DFT results

Calculations on MnSmTeO6 (#9) with HSE06 (remark: 4f levels left out) yield a theoretical band gap of 2.89 eV.